interstitial H in amorphous In-Zn oxide (In:Zn = 2:1) (mean over samples) was studied in DD-PBE0 + transition-state theory with r2SCAN prefactors (remark: a learned potential made the glass; the activation energy is too high, to judge by measurements), where its lg(D / cm² s⁻¹) at 100 °C for q = +1 equals -18.8, its lg(D / cm² s⁻¹) at 200 °C for q = +1 equals -15.1, its lg(D / cm² s⁻¹) at 300 °C for q = +1 equals -12.7 and its lg(D / cm² s⁻¹) at 400 °C for q = +1 equals -11.0.

Within HISS + transition-state theory with r2SCAN prefactors, O-site vacancy in a low-density amorphous InGaZnO4 model (4.75 g/cm³) (168-atom model no. 8) (remark: a learned potential made the glass; not checked against measurements; the highest saddle's energy is only estimated; corrected for the glass's own relaxation; a lower path may be missing) is found to have a lg(D / cm² s⁻¹) at 100 °C for q = +2 of -25.0, a lg(D / cm² s⁻¹) at 200 °C for q = +2 of -20.2, a lg(D / cm² s⁻¹) at 300 °C for q = +2 of -17.1 and a lg(D / cm² s⁻¹) at 400 °C for q = +2 of -14.9.

an O vacancy in amorphous Ga-Zn oxide (Ga:Zn = 5:1) (174-atom sample no. 3) was studied in HSE06 + transition-state theory with r2SCAN prefactors (remark: a learned potential made the glass; not checked against measurements; corrected for the glass's own relaxation), where its log₁₀ D_eff (cm² s⁻¹) at 100 °C, accounting for trapping in charge state 0, with the Fermi level at the conduction-band minimum equals -28.8, its log₁₀ D_eff (cm² s⁻¹) at 200 °C, accounting for trapping in charge state 0, with the Fermi level at the conduction-band minimum equals -22.6, its log₁₀ D_eff (cm² s⁻¹) at 300 °C, accounting for trapping in charge state 0, with the Fermi level at the conduction-band minimum equals -18.6 and its log₁₀ D_eff (cm² s⁻¹) at 400 °C, accounting for trapping in charge state 0, with the Fermi level at the conduction-band minimum equals -15.8.

V_O defect in amorphous In-Ga-Zn oxide, In/Ga/Zn = 1/3/2 (168-atom model no. 8) was studied in r2SCAN + transition-state theory (remark: a learned potential made the glass; not checked against measurements), where its log₁₀ D_eff (cm² s⁻¹) at 100 °C, accounting for trapping in charge state 0, with the Fermi level at the conduction-band minimum equals -22.2, its log₁₀ D_eff (cm² s⁻¹) at 200 °C, accounting for trapping in charge state 0, with the Fermi level at the conduction-band minimum equals -17.9, its log₁₀ D_eff (cm² s⁻¹) at 300 °C, accounting for trapping in charge state 0, with the Fermi level at the conduction-band minimum equals -15.1 and its log₁₀ D_eff (cm² s⁻¹) at 400 °C, accounting for trapping in charge state 0, with the Fermi level at the conduction-band minimum equals -13.1.

V_O defect in amorphous In-Ga-Zn oxide, In/Ga/Zn = 5/1/6 (162-atom model no. 2) was studied in DD-PBE0 + transition-state theory with r2SCAN prefactors (remark: a learned potential made the glass; not checked against measurements; corrected for the glass's own relaxation), where its log₁₀ D_eff (cm² s⁻¹) at 300 °C, accounting for trapping in charge state 0, with the Fermi level at the conduction-band minimum equals -13.7 and its log₁₀ D_eff (cm² s⁻¹) at 400 °C, accounting for trapping in charge state 0, with the Fermi level at the conduction-band minimum equals -11.7.

V_O defect in amorphous In-Ga-Zn oxide, In/Ga/Zn = 4/2/3 (168-atom model no. 4) was studied in r2SCAN + transition-state theory (remark: a learned potential made the glass; not checked against measurements), where its lg(D / cm² s⁻¹) at 100 °C for q = +2 equals -18.4, its lg(D / cm² s⁻¹) at 200 °C for q = +2 equals -14.9, its lg(D / cm² s⁻¹) at 300 °C for q = +2 equals -12.6 and its lg(D / cm² s⁻¹) at 400 °C for q = +2 equals -11.0.

Within HSE06 + transition-state theory with r2SCAN prefactors, oxygen vacancy (V_O) in amorphous indium gallium oxide with In:Ga = 1:5 (180-atom model no. 7) (remark: a learned potential made the glass; not checked against measurements) is found to have a lg(D / cm² s⁻¹) at 100 °C for q = +2 of -19.7, a lg(D / cm² s⁻¹) at 200 °C for q = +2 of -16.2, a lg(D / cm² s⁻¹) at 300 °C for q = +2 of -13.9 and a lg(D / cm² s⁻¹) at 400 °C for q = +2 of -12.3.

amorphous In2O3 containing an H_i defect (180-atom model no. 1) was studied in HSE06 + transition-state theory with r2SCAN prefactors (remark: a learned potential made the glass; the activation energy is too high, to judge by measurements), where its lg(D / cm² s⁻¹) at 100 °C for q = +1 equals -16.6, its lg(D / cm² s⁻¹) at 200 °C for q = +1 equals -13.6, its lg(D / cm² s⁻¹) at 300 °C for q = +1 equals -11.6 and its lg(D / cm² s⁻¹) at 400 °C for q = +1 equals -10.2.

interstitial H in amorphous In-Ga-Zn-O with an In:Ga:Zn atomic ratio of 2:3:1 (174-atom model no. 1) was studied in DD-PBE0 + transition-state theory with r2SCAN prefactors (remark: a learned potential made the glass; the activation energy is too high, to judge by measurements), where its lg(D / cm² s⁻¹) at 100 °C for q = +1 equals -18.2, its lg(D / cm² s⁻¹) at 200 °C for q = +1 equals -14.5, its lg(D / cm² s⁻¹) at 300 °C for q = +1 equals -12.1 and its lg(D / cm² s⁻¹) at 400 °C for q = +1 equals -10.5.

oxygen vacancy (V_O) in amorphous indium zinc oxide with In:Zn = 1:3 (153-atom model no. 2) was studied in HISS + transition-state theory with r2SCAN prefactors (remark: a learned potential made the glass; not checked against measurements; the highest saddle's energy is only estimated), where its lg(D / cm² s⁻¹) at 100 °C for q = +2 equals -25.7, its lg(D / cm² s⁻¹) at 200 °C for q = +2 equals -20.5, its lg(D / cm² s⁻¹) at 300 °C for q = +2 equals -17.2 and its lg(D / cm² s⁻¹) at 400 °C for q = +2 equals -14.8.

Within DD-PBE0 + transition-state theory with r2SCAN prefactors, H interstitial in amorphous Ga-Zn-O (Ga:Zn = 1:1) (162-atom model no. 1) (remark: a learned potential made the glass; the activation energy is too high, to judge by measurements) is found to have a log₁₀ D_eff (cm² s⁻¹) at 100 °C, accounting for trapping in charge state -1, with the Fermi level at the conduction-band minimum of -31.5, a log₁₀ D_eff (cm² s⁻¹) at 200 °C, accounting for trapping in charge state -1, with the Fermi level at the conduction-band minimum of -24.9, a log₁₀ D_eff (cm² s⁻¹) at 300 °C, accounting for trapping in charge state -1, with the Fermi level at the conduction-band minimum of -20.6 and a log₁₀ D_eff (cm² s⁻¹) at 400 °C, accounting for trapping in charge state -1, with the Fermi level at the conduction-band minimum of -17.5.

interstitial H in amorphous In-Ga-Zn-O with an In:Ga:Zn atomic ratio of 10:1:1 (177-atom model no. 5) was studied in r2SCAN + transition-state theory (remark: a learned potential made the glass; the activation energy is too high, to judge by measurements), where its lg(D / cm² s⁻¹) at 100 °C for q = +1 equals -17.6, its lg(D / cm² s⁻¹) at 200 °C for q = +1 equals -14.2, its lg(D / cm² s⁻¹) at 300 °C for q = +1 equals -11.9 and its lg(D / cm² s⁻¹) at 400 °C for q = +1 equals -10.4.

interstitial H in amorphous In-Ga-Zn-O with an In:Ga:Zn atomic ratio of 1:4:1 (174-atom model no. 3) was studied in HSE06 (relaxed in HSE06) + transition-state theory with r2SCAN prefactors (remark: a learned potential made the glass; the activation energy is too high, to judge by measurements), where its lg(D / cm² s⁻¹) at 100 °C for q = +1 equals -19.4, its lg(D / cm² s⁻¹) at 200 °C for q = +1 equals -15.7, its lg(D / cm² s⁻¹) at 300 °C for q = +1 equals -13.3 and its lg(D / cm² s⁻¹) at 400 °C for q = +1 equals -11.6.

V_O defect in amorphous In-Ga-Zn oxide, In/Ga/Zn = 1/1/4 (156-atom model no. 2) was studied in DD-PBE0 + transition-state theory with r2SCAN prefactors (remark: a learned potential made the glass; not checked against measurements; corrected for the glass's own relaxation), where its lg(D / cm² s⁻¹) at 100 °C for q = +2 equals -20.4, its lg(D / cm² s⁻¹) at 200 °C for q = +2 equals -15.9, its lg(D / cm² s⁻¹) at 300 °C for q = +2 equals -13.0 and its lg(D / cm² s⁻¹) at 400 °C for q = +2 equals -10.9.

Within r2SCAN + transition-state theory, V_O defect in amorphous In-Ga-Zn oxide, In/Ga/Zn = 2/1/2 (161-atom model no. 5) (remark: a learned potential made the glass; not checked against measurements; corrected for the glass's own relaxation) is found to have a lg(D / cm² s⁻¹) at 100 °C for q = +2 of -23.2, a lg(D / cm² s⁻¹) at 200 °C for q = +2 of -18.9, a lg(D / cm² s⁻¹) at 300 °C for q = +2 of -16.2 and a lg(D / cm² s⁻¹) at 400 °C for q = +2 of -14.2.

Within r2SCAN + transition-state theory, amorphous Ga2O3 containing an H_i defect (180-atom model no. 4) (remark: a learned potential made the glass; the activation energy is too high, to judge by measurements) is found to have a log₁₀ D_eff (cm² s⁻¹) at 100 °C, accounting for trapping in charge state -1, with the Fermi level at the conduction-band minimum of -16.6, a log₁₀ D_eff (cm² s⁻¹) at 200 °C, accounting for trapping in charge state -1, with the Fermi level at the conduction-band minimum of -13.6, a log₁₀ D_eff (cm² s⁻¹) at 300 °C, accounting for trapping in charge state -1, with the Fermi level at the conduction-band minimum of -11.6 and a log₁₀ D_eff (cm² s⁻¹) at 400 °C, accounting for trapping in charge state -1, with the Fermi level at the conduction-band minimum of -10.2.